First-principles data

With DFT (r2SCAN), we obtain for an O atom (bonded to 3 Ga; to 2 Ga without the defect; 3.89 Å from the defect) at an O vacancy holding one H (charge -1; as H on metal; the missing O was bonded to 1 In, 1 Ga and 1 Zn; nearest metals Ga at 1.8 Å, Zn at 2.1 Å, In at 2.3 Å, Zn at 2.9 Å and Zn at 3.2 Å) in amorphous InGaZnO4 of low density (5.24 g/cm³) (remark: not checked against measurements; a learned potential made the glass; it may ionize in a larger cell; metals trap two of the electrons, and in HSE06 such forms are almost never as stable as charge +1; without the cell's charged background, about 0.2 eV higher per unit of positive charge; with the core hole its sign may differ) an initial-state O 1s core-level binding energy shift relative to the O average in the defect-free film of -0.54 eV and an O 1s BE shift (initial state only, same atom, defective minus pristine) of 0.18 eV.